{"formula": "Dy3Ir7B2", "sg": "R-3m", "case": "(10-17) surface", "xc": "r2SCAN meta-GGA", "work function [eV]": 4.24}
{"formula": "AlTi₂", "sg": "P6₃/mmc", "case": "(101̄3) facet", "xc": "r2SCAN meta-GGA", "work function [eV]": 3.86}
{"formula": "La₅SSb₄", "sg": "R3̄m", "case": "(101̄7) facet", "xc": "r2SCAN meta-GGA", "work function [eV]": 3.34}
{"formula": "ScRuSi", "sg": "Pnma", "case": "(101) surface", "xc": "r2SCAN meta-GGA", "work function [eV]": 3.49}